{"formula": "VRh3", "sg": "#221", "case": "Si_V, 1-in-8 replacement", "xc": "PET-OMAD-S (machine-learned potential)", "substitution energy E_sub [eV]": -0.46}
{"formula": "La2Ni3CuAs4", "sg": "#115", "case": "Au_Cu, 1-in-4 replacement", "xc": "hybrid DFT (HSE06)", "remark": "doubtful: it includes the strain energy of another functional's geometry", "substitution energy E_sub [eV]": 0.54}
{"formula": "Cd3Hg4Te7", "sg": "#8", "case": "Ag_Hg (site 2 of 4), 1-in-8 replacement", "xc": "mBEEF", "remark": "doubtful: it includes the strain energy of another functional's geometry", "substitution energy E_sub [eV]": 0.49}
{"formula": "β-HfMo2O8", "case": "Zr_Hf, 1-in-4 replacement", "xc": "hybrid DFT (HSE06)", "remark": "doubtful: it includes the strain energy of another functional's geometry", "substitution energy E_sub [eV]": 0.23}
{"formula": "Sc3InGaN5", "sg": "R3m", "case": "Ge substituting for In, 1 in 4", "xc": "DFT (LDA)", "remark": "doubtful: it includes the strain energy of another functional's geometry", "substitution energy E_sub [eV]": -0.07}
{"formula": "h-YInO3", "case": "C_O (site 3 of 4), 1-in-18 replacement", "xc": "hybrid DFT (HSE06)", "substitution energy E_sub [eV]": 8.67}
{"formula": "Ti3Rh", "sg": "#63", "case": "Zr_Ti (site 1 of 2), 1-in-24 replacement", "xc": "PET-MAD-S 1.6 (machine-learned potential)", "substitution energy E_sub [eV]": 0.61}
{"formula": "FeIr7", "sg": "I4/mmm", "case": "Cu substituting for Fe, 1 in 4", "xc": "DFT-PBEsol", "substitution energy E_sub [eV]": 0.79}